Calculated properties

At the DFT-PBEsol level, Pd₄Au (0 0 1) [Immm] (6.9 Å thick layer) shows a specific surface energy of 2.03 J m⁻².
According to MS-PBEl, the (100) surface of Pd4AgSn [C2/m] (16.8 Å film) (remark: doubtful: it includes the strain energy of another functional's geometry) has a specific surface energy of 1.42 J m⁻².